| Formula | Space group | Case | Method | Calculated widest gap near the Fermi level [eV] | Calculated gap between filled and empty levels [eV] |
|---|---|---|---|---|---|
| Ge3SiO8 | P2/m | Al substituting for Ge (site 2 of 2), 8.33% Al | rev-vdW-DF2 | 1.946 | 0.000 |